{"compound": "3C-SiC", "space_group": "F-43m", "system": "Gd on C's site, charge +3, Gd relaxed off the site, no free-carrier scattering, 1e20 defects/cm³", "method": "PBEsol (partly with r2SCAN force constants) + T-matrix and Boltzmann transport", "remark": "the same calculation in r2SCAN missed its lab check on dopants that give free carriers; may not be converged in the phonon mesh; from a small supercell, whose images affect the defect strongly", "lattice thermal conductivity at 300 K (with only the defect's mass change) [W/(m K)]": 163}
{"compound": "wurtzite aluminum nitride", "space_group": "P63mc, #186", "system": "Sc on the Al site, direction-averaged, at a neutral defect density of 1e20 cm^-3", "method": "r2SCAN + T-matrix and Boltzmann transport", "remark": "this method missed its lab check", "lattice thermal conductivity at 300 K (free paths limited by boundaries to 20 nm) [W/(m K)]": 31.5, "lattice thermal conductivity at 300 K (free paths limited by boundaries to 100 nm) [W/(m K)]": 70.4, "lattice thermal conductivity at 300 K (free paths limited by boundaries to 1000 nm) [W/(m K)]": 125}